First-principles data

* TaHfLuO6 (Pmn2_1): HSE06 hybrid DFT V/N 11.5 Å³/atom
* CdAgZr2 (Fm-3m): DFT (PBE) V/N 21.2 Å³/atom